Computed values

orthorhombic Na4Au3 (No. 65), biaxially strained by +0.5% in the (001) plane
functional: DFT (PBEsol)
longest distance from Au to its first shell of neighbours: 3.075 Å
strain normal to the (001) plane: -0.133 %

orthorhombic LaAu (No. 63), at 2 GPa
functional: DFT (PBEsol)
longest distance from Au to its first shell of neighbours: 3.176 Å
change in volume: -2.534 %

orthorhombic K2AuAs (No. 63), biaxially strained by +1% in the (001) plane
functional: DFT (PBEsol)
longest distance from Au to its first shell of neighbours: 2.497 Å
strain normal to the (001) plane: -0.835 %

orthorhombic AuAgGa4 (No. 31), biaxially strained by -0.8% in the (010) plane
functional: DFT (PBEsol)
longest distance from Au to its first shell of neighbours: 2.870 Å
strain normal to the (010) plane: 0.942 %

Au7In3Sn2Bi3 (P3m1)
functional: DFT (PBE)
remark: doubtful
longest distance from Au to its first shell of neighbours: 3.421 Å

orthorhombic Mn3CuAu2Sn2 (No. 38), uniaxially strained by +1% along [100]
functional: DFT (PBE)
longest distance from Au to its first shell of neighbours: 3.071 Å
mean transverse strain: -0.272 %

orthorhombic AuAg2In3 (No. 38)
functional: DFT-LDA
longest distance from Au to its first shell of neighbours: 3.277 Å

trigonal Au3Pd2Cu2Al2 (No. 156), uniaxially strained by +1.5% along [0001]
functional: DFT (PBEsol)
remark: doubtful
longest distance from Au to its first shell of neighbours: 3.145 Å

orthorhombic Au3Ag2In2Sn2 (No. 44), biaxially strained by -1.5% in the (100) plane
functional: DFT (PBE)
longest distance from Au to its first shell of neighbours: 2.909 Å
strain normal to the (100) plane: 2.028 %

AuBiH4 (Cmmm), at 1 GPa
functional: rev-vdW-DF2
longest distance from Au to its first shell of neighbours: 1.932 Å
change in volume: -1.902 %

orthorhombic PdAuSn8 (No. 21)
functional: DFT (PBE)
longest distance from Au to its first shell of neighbours: 2.932 Å

orthorhombic AuScSn2O6 (No. 25), at 10 GPa
functional: DFT (PBEsol)
longest distance from Au to its first shell of neighbours: 2.279 Å
change in volume: -9.963 %